DFT results

| Crystal | System | Functional | Remark | Core-level S 2p3/2 binding-energy shift (relative to S bonded to H and C in gaseous EtSH, after adding the adsorbate-free surface's work function) [eV] |
|---|---|---|---|---|
| bare Cu(100) surface | S atom (bonded to H and C, and to 2 Cu of the surface) of intact adsorbed EtSH, at a coverage of 0.99/nm² | PBEsol ΔSCF on r²SCAN+rVV10 geometries | not checked against measurements | -0.57 |